Formula, Space group, Case, Theory, Calculated smallest direct gap [eV]
(100) orthorhombic MgZnSe2 surface, Pmn2_1, 10.2 Å thin film, LDA, 2.076